Computed values

r2SCAN run on orthorhombic Ga8 Ir3 Tb3 (001) surface (Immm) finished: workfunction = 4.0 eV